First-principles data

half-Heusler NiZnSb, point defect Se_i
functional: r²SCAN
remark: with one Ni atom pushed out of its site
partial atomic volume of a single added Se atom: 35.3 Å^3